DFT results

gaseous GeH2Me2
functional: PBE0-D3(BJ)
dipole moment μ: 0.70 D
HOMO energy level: -8.50 eV
calculated E_gap (HOMO-LUMO): 8.33 eV
zero-point vibrational correction: 233.0 kJ/mol
S° at T = 298 K: 312 J/(mol K)
strongest IR band position (harmonic): 2116 1/cm

HfZrO4 in Pc, Sb on Hf's site, polar orthorhombic phase, Hf and Zr in alternate (001) planes, charge -2, spin 1/2, about C1 symmetry, nucleus: Sb with 5 O at 2.04 to 2.45 Å, part of the defect, 3.32 Å from the atom with the most spin
functional: DD-PBE0 on HSE06 geometries
remark: this charge is never the stable one; a lower, rearranged state exists; the isotropic part lacks core polarization
¹²¹Sb Fermi contact hyperfine constant: 313 MHz
axial hyperfine parameter b of ¹²¹Sb (A∥ = A_iso + 2b): 37.4 MHz

S_Si substitutional defect at the coincidence-site interface of tetragonal-phase MoSi2(110) and Ta-terminated WC-structured TaN(0001), one solute atom per 0.71 nm², matched at 4:9 surface cells, rotated by 0.1°, TaN strained by 2.8% and 2.5%
functional: RPBE
remark: the same calculation in r2SCAN missed its lab check; an idealized interface, with no sites tried inside the TaN; the conductor would break within itself first
Rice-Wang strengthening energy per solute atom (positive = strengthening, negative = embrittling), solute remaining on the TaN surface: -3.61 eV

gaseous TiH3⁺, triplet, rearranged, cation of: titanium trihydride
functional: ωB97X-D3(BJ)
shortest titanium–hydrogen distance: 1.693 Å

the gas-phase reaction TiCl(NH2)3 → Ti(NH2)3 + Cl
functional: a collision-limit estimate on CCSD(T)//PBE0-D3(BJ)
remark: not checked against measurements
log10 of an upper bound on the high-pressure rate constant in s⁻¹ at 200 °C: -31.5
log10 of an upper bound on the high-pressure rate constant in s⁻¹ at 300 °C: -23.0
log10 of an upper bound on the high-pressure rate constant in s⁻¹ at 400 °C: -17.1

pristine W(110), reaction C3H9Si* + H2O → C3H10Si + OH* at a full inhibitor layer of chlorotrimethylsilane (bound by SiMe3Cl → SiC3H9* + Cl*; 2.0 per nm²), 1.48 nm² cell
functional: r²SCAN+rVV10
lower bound on the imaginary frequency along the reaction coordinate at the transition state: 1348 1/cm
ZPE(TS) − ZPE(separated reactants): -0.09 eV

otherwise clean silicon (001)-(2×1) surface, reaction PHC(CH3)3* → PC(CH3)3* + H* (decomposition of an adsorbed fragment; the group's H moves to a surface Si atom that is three or more bonds from its site, and its P atom bonds to a surface Si atom that is two bonds from its site) at the two atoms of one dimer (Si-PHC(CH3)3 and Si-H), 2.36 nm² cell
functional: transition-state theory on RPBE//r²SCAN+rVV10
remark: r2SCAN+rVV10 missed its lab check on barriers
log10 of the rate coefficient for crossing the barrier, in s⁻¹, at 400 °C: 7.8
log10 of the rate coefficient for crossing the barrier, in s⁻¹, at 600 °C: 9.0
log10 of the rate coefficient for crossing the barrier, in s⁻¹, at 800 °C: 9.7
log10 of the rate coefficient for crossing the barrier, in s⁻¹, at 1000 °C: 10.2

(101) surface of α-cristobalite SiO2 with a single-silanol density of 4.9 nm⁻², N atom (in C4H13N2Zr; bonded to 2 C and Zr; one of 2 alike) of the adsorbed product of the step O-Zr(NMe2)3* → O-ZrH(NMe2)2* + MeN=CH2 (earlier: Zr(NMe2)4 binds at O-H and loses NMe2 as HNMe2), coverage 0.61 per nm²
functional: r²SCAN ΔSCF on r²SCAN+rVV10 geometries
remark: not checked against measurements; the product may have lower forms
N 1s core-level shift relative to N bonded to 2 C and Zr in gas-phase Zr(NMe2)4: 0.17 eV
N 1s initial-state CLS (vs. N bonded to 2 C and Zr in gas-phase TDMAZr): 0.73 eV
final-state (screening) part of the N 1s shift (relative to N bonded to 2 C and Zr in gaseous Zr(NMe2)4): -0.56 eV

Mn(OH)(CO)2⁺ + CO + 2e⁻ channel in electron ionization of gas-phase Mn(OH)(CO)3
functional: r²SCAN-D4//ωB97X-D3(BJ)
remark: not checked against measurements
thermodynamic threshold (T = 0 K): 9.16 eV

non-crystalline SiC hydrogenated to 42 at.% H (cell formula Si40C44H60), one triplet O2 molecule, at one cell's lowest site, centred 2.45 Å from the nearest atom of the undisturbed glass, closest contact O to H 2.41 Å
functional: r²SCAN+rVV10
remark: not checked against measurements; the glass is a bond-switching model; the search can miss sites where the gas takes an electron or reacts
energy of solution from the gas phase (negative if energetically favourable): -0.26 eV
ZPE correction to the solution energy: 0.02 eV

aqueous half-reaction [Cu(CHO2)(H2O)5]⁺ + e⁻ ⇌ [Cu(CHO2)(H2O)3] + 2 H2O, ligand, in any protonation state: formate
functional: r²SCAN-D4/SMD//B3LYP-D4 with 12 explicit outer waters
remark: the method's mean absolute error on like measurements is 0.30 V
standard-state reduction potential referenced to SHE: -0.01 V

gas-phase reaction B(NEtMe)3 + H2S → B(NEtMe)2(SH) + HNEtMe
functional: transition-state theory on ωB97M(2)//PBE0-D3(BJ)
remark: not checked against measurements; the barrier from the reactants' complex may be much higher
log10 of the pseudo-first-order rate coefficient (s⁻¹) at 200 °C under 100 Pa of the co-reactant: -6.4
log10 of the pseudo-first-order rate coefficient (s⁻¹) at 300 °C under 100 Pa of the co-reactant: -4.9
log10 of the pseudo-first-order rate coefficient (s⁻¹) at 400 °C under 100 Pa of the co-reactant: -3.8

Ti3SiC2 MAX phase
functional: r²SCAN + spin-orbit coupling
remark: not checked against measurements
ρ₀λ product along a (constant mean free path approximation): 15.4 ×10⁻¹⁶ Ω m²
ρ₀λ product along c (constant mean free path approximation): 15.2 ×10⁻¹⁶ Ω m²
direction-averaged ρ₀λ product (constant mean free path approximation): 15.4 ×10⁻¹⁶ Ω m²

decomposition of *Al(CH3)3 to *Al(CH3)2 and *CH3 over Al-terminated θ-CuAl2(001) already covered by 8.2 Cl adatoms per nm², 1.46 nm² cell
functional: optB88-vdW//rev-vdW-DF2
remark: the same calculation in rev-vdW-DF2 missed its lab check on clean surfaces' barriers; the surface itself rearranges; the layer rearranges into a higher form than its reference, and a lower one may exist
forward activation barrier from the adsorbed reactant: 0.69 eV

vacancy of Se beside a vacancy of Se across the layer in free-standing monolayer 2H-MoSe2
functional: r²SCAN+rVV10 + spin-orbit coupling
remark: such values missed their lab check
charge-state transition level (0/-) referenced to the VBM: 1.21 eV
charge-state transition level (0/-) under the CBM: 0.25 eV
(0/-1) charge transition level relative to the vacuum level: -4.27 eV

oxidative attack of H2O2 on the Ge–Si bond of the Ge(SiH3)(OH)2–SiH3 cluster model of SiGe in water, 1 further explicit water, etchant at 1 mol/L, multistep oxidation
functional: ωB97M-V/SMD//B3LYP-D4
remark: this method missed its lab check
Gibbs energy change ΔG for forming the prereaction complex from the separated reactants at 25 °C: 20.4 kJ/mol
ΔG_TS1 vs. isolated reactants (Si–O bond making plus 2 H transfers, T = 25 °C): 90.2 kJ/mol
ΔG(IM1) vs. separated reactants (bond intact, 25 °C): 88.6 kJ/mol
G(TS2) − G(separated reactants) for the Ge–Si bond-breaking step at 25 °C: 99.0 kJ/mol
ΔG(INT2) vs. separated reactants (bond broken, site left vacant, 25 °C): 32.6 kJ/mol
Gibbs energy of the third transition state relative to the separated reactants (Ge-O forms, O-O breaks and 2 H transfers, 25 °C): 74.0 kJ/mol